## AlHfNbO6 (P4_2nm), neutral antisite Nb on the Hf sublattice (NbHf), supercell size: 36 atoms, reference: pure elements
r²SCAN+rVV10 results
defect formation energy: 2.78 eV

## Au3Cu5Sn8 (P-3m1), neutral antisite Cu on the Au sublattice (CuAu) (site 1 of 2), supercell size: 48 atoms, reference: pure elements
r²SCAN+SOC results
remark: doubtful: it includes the strain energy of another functional's geometry
defect formation energy: 0.51 eV

## Hf4NbN4 (I4/m), neutral Hf vacancy, 36-atom cell, from the pure elements
PBEsol results
defect formation energy: 3.62 eV

## K2CaSnO4 (P2/m), neutral antisite Ca on the Sn sublattice (CaSn), supercell size: 32 atoms, reference: pure elements
SevenNet-l3i5+D3(BJ) (machine-learned potential) results
defect formation energy: 0.52 eV

## Sr3Mg3Ga8 (C2/m), neutral antisite Mg on the Sr sublattice (MgSr) (site 1 of 2), supercell size: 28 atoms, reference: pure elements
HSE06 results
remark: doubtful: it includes the strain energy of another functional's geometry
defect formation energy: 1.92 eV

## ordered GaP0.8Sb0.2 (Cm), neutral antisite Sb on the Ga sublattice (SbGa) (site 4 of 5), supercell size: 30 atoms, reference: pure elements
r2SCAN results
defect formation energy: 2.93 eV

## Ca3Ag2Zn2P4 (P-3m1), neutral Ag-on-P antisite (3-fold site), 33-atom cell, from the pure elements
PET-OMat-S (machine-learned potential) results
defect formation energy: 2.69 eV

## Ba3YHf2O9 (P-3m1), neutral vacant Ba site (VBa) (site 2 of 2), supercell size: 30 atoms, reference: pure elements
r²SCAN+rVV10 results
defect formation energy: 10.28 eV

## CsRbAg2ZrTe4 (P2), neutral Ag vacancy (site 2 of 2), 36-atom cell, from the pure elements
PET-OMat-S (machine-learned potential) results
defect formation energy: 0.94 eV

## Sr3PdGa3 (P-1), neutral H in an interstitial position (H_i), supercell size: 28 atoms, reference: pure elements
GAM results
remark: doubtful: it includes the strain energy of another functional's geometry
defect formation energy: -0.15 eV

## Mn2Au3 (Fmmm), neutral antisite Mn on the Au sublattice (MnAu) (14-fold site), 30-atom supercell, Mn-rich conditions
r2SCAN results
remark: doubtful: it includes the strain energy of another functional's geometry
defect formation energy: -0.17 eV

## CaI2 (R-3m), neutral vacant I site (VI), 36-atom supercell, I-rich conditions
PET-OMat-S+D3(BJ) (machine-learned potential) results
defect formation energy: 3.55 eV

## Lu2GeSiO7 (Cm), neutral H interstitial, 33-atom cell, from the pure elements
MACE-MPA-0 (machine-learned potential) results
defect formation energy: 0.35 eV

## LaPt3Al2 (Cmcm), neutral interstitial La (La_i), supercell size: 24 atoms, reference: pure elements
PBEsol results
defect formation energy: 1.78 eV

## TiNb2Zn6 (P6/mmm), neutral H in an interstitial position (H_i), supercell size: 27 atoms, reference: pure elements
PET-OMAD-S (machine-learned potential) results
defect formation energy: 0.18 eV

## Y8GaGe3Te4 (R-3m), neutral antisite Te on the Y sublattice (TeY) (next to 3 Ge and 3 Te), supercell size: 32 atoms, reference: pure elements
PET-OMAD-S (machine-learned potential) results
defect formation energy: 2.66 eV

## FeAl2 (Fd-3m), neutral antisite Al on the Fe sublattice (AlFe), 24-atom supercell, Al-rich conditions
PBEsol results
defect formation energy: 0.23 eV

## Ti3Nb2Ge3 (P6_3/mcm), neutral antisite Nb on the Ge sublattice (NbGe), supercell size: 32 atoms, reference: pure elements
r²SCAN+SOC results
remark: doubtful: it includes the strain energy of another functional's geometry
defect formation energy: 3.02 eV

## ScIr2NiB (P4/mmm), neutral antisite Ni on the Sc sublattice (NiSc), supercell size: 30 atoms, reference: pure elements
r²SCAN+rVV10 results
remark: doubtful: it includes the strain energy of another functional's geometry
defect formation energy: 4.55 eV

## Co5Pd3 (I4/mmm), neutral antisite Co on the Pd sublattice (CoPd) (next to 10 Co and 2 Pd), 32-atom supercell, Pd-rich conditions
PET-OMat-S (machine-learned potential) results
defect formation energy: -0.15 eV

## Tl5Te2Br (I4/mcm), neutral antisite Te on the Br sublattice (TeBr), supercell size: 32 atoms, reference: pure elements
r2SCAN results
defect formation energy: 1.63 eV

## MgTe (R-3m), neutral vacant Te site (VTe), 28-atom supercell, Mg-rich conditions
r²SCAN+rVV10 results
remark: doubtful: it includes the strain energy of another functional's geometry
defect formation energy: 1.65 eV

## K3HfNb2O9 (P-3m1), neutral antisite Hf on the Nb sublattice (HfNb), supercell size: 30 atoms, reference: pure elements
PET-MAD-S 1.6 (machine-learned potential) results
defect formation energy: 0.52 eV

## MgLa2VO6 (R-3), neutral V-on-La antisite, 30-atom cell, from the pure elements
PBEsol results
defect formation energy: 4.78 eV